Calculated properties

| formula | symmetry | case | theory | lowest zone-center optical phonon frequency (negative if imaginary) [cm^-1] |
|---|---|---|---|---|
| wurtzite ZnO | P63mc | - | PBEsol | 87.48 |
| W2MoSnC4 | P3m1 | - | r2SCAN | 61.99 |
| Cd2Ge2AsP3 | C2, no. 5 | +2% strain along the [100] axis, no transverse cell relaxation | r2SCAN | 60.69 |
| Na2HgF5 | P4/mmm | - | PBEsol | -140.4 |